According to PBE, ordered InAl₀.₅Ga₀.₅MgO₄ (space group Pm, monoclinic) has a ΔE_f of -2.21 eV atom⁻¹.